Computed values

1. HfZrO4 (Pc), Mg on Hf's site next to W on Hf's site, polar orthorhombic phase, Hf and Zr in alternate (001) planes, charge -2, spin 1, about C1 symmetry, nucleus: O with 1 W at 2.06 Å, 1 Hf at 2.13 Å and 1 Zr at 2.14 Å, 2.06 Å from the atom with the most spin: r²SCAN on HSE06 geometries (remark: in a test radical the isotropic part was over 25% off the all-electron value) ¹⁷O A_iso -1.97 MHz, anisotropic part b of the ¹⁷O hyperfine interaction (A∥ = a_iso + 2b) 1.91 MHz
2. aqueous cleavage of the Si-Si bond of SiH2-SiH2 in the ring SiH2(SiH2)4 (a cluster model of amorphous silicon) by water, 3 further explicit waters, in pure water, direct path with no adduct: DLPNO-CCSD(T)/CBS//B3LYP-D4 plus ωB97M-V/SMD solvation (remark: this method missed its lab check) Δ‡G at 25 °C (greatest increase from the reactants or any preceding local minimum) 136.1 kJ mol⁻¹, log10 of the reaction rate per bond in 1/s from the Eyring equation for pure water at 25 °C -11.0
3. the aqueous conversion of [Ca(HSO4)(H2O)7]⁺ (square antiprismatic, singlet, ligand bound by 1 sulfuryl O, protonated at sulfuryl O) to [Ca(HSO4)(H2O)5]⁺ (pentagonal bipyramidal, singlet, ligand bound by 2 sulfuryl O, protonated at sulfuryl O), balanced by liquid water; ligand, in any protonation state: sulfate: PBE0-D3(BJ)/SMD//B3LYP-D4 with no outer waters (remark: not checked against measurements) Gibbs energy change under standard-state conditions at 25 °C 1.4 kJ mol⁻¹
4. Hf1 Si2 (Cmcm), freestanding 0.73-nm-thick (001)-oriented thin film, 4 atomic layers, 300 K, current along [100]: PBEsol + non-self-consistent spin-orbit coupling on rescaled r²SCAN geometries (remark: not checked against measurements) conductance per unit width in the ballistic limit (Fermi energy shifted by -0.2 eV) 4.68 G₀/nm, conductance per unit width in the ballistic limit (Fermi energy shifted by -0.1 eV) 3.91 G₀/nm, conductance per unit width in the ballistic limit (Fermi energy shifted by +0.1 eV) 3.72 G₀/nm, conductance per unit width in the ballistic limit (Fermi energy shifted by +0.2 eV) 3.78 G₀/nm
5. alpha-Al₂O₃ (R3̄c), Se_O, charge +1, spin 1/2, about C2 symmetry, nucleus: O with 4 Al at 1.87 to 2.01 Å, 2.68 Å from the atom with the most spin, mean of 2 alike: r²SCAN on HSE06 geometries (remark: this charge is never the stable one) ¹⁷O quadrupole coupling constant 2.64 MHz, atomic spin population (Voronoi partitioning) 0.049 electrons
6. hydroxyl-terminated wurtzite ZnO(0001) with bridging OH at a surface density of 5.6 nm⁻², surface O atom (bonded to H and 2 Zn; accepting an H bond from O; 0.2 Å above the adsorbate-free surface's top heavy atom) beside the adsorbed product of the step O-ZnEt* + H2O2 → O-Zn(OEt)* + H2O (earlier: ZnEt2 binds at O-H and loses Et as C2H6), coverage 0.92 per nm²: r²SCAN on r²SCAN+rVV10 geometries (remark: the slab has an unscreened polarization field; the product may have lower forms) Bader effective charge of oxygen in the ground state -1.27 e, Bader charge of O with the core hole (hole charge included) -0.82 e
7. bare In0.5Ga0.5As(110), C atom (bonded to 3 H and C) of intact adsorbed EtSH, coverage 0.69 per nm²: r²SCAN ΔSCF on r²SCAN+rVV10 geometries (remark: its lab check passed, but had no case like this; the alloy is an ordered stand-in) C 1s BE (vs. E_vac of the adsorbate-free surface, one-point calibration to experiment) 290.21 eV
8. clean Ni(111), surface Ni atom (bonded to 9 Ni, and to Cl of the adsorbate; level with the adsorbate-free surface's top heavy atom; one of 3 alike) beside reacted MoO2Cl2 (split into ClMoO2 (on Ni) and Cl (on Ni)), coverage 1.20 per nm²: PBEsol ΔSCF on r²SCAN+rVV10 geometries (remark: its lab check passed, but had no case like this; its calibration, in a metal, may not carry over; other products may be lower; about the mean of a spin-split line) BE(Ni 2p3/2) relative to the Fermi edge with single-line experimental calibration 851.87 eV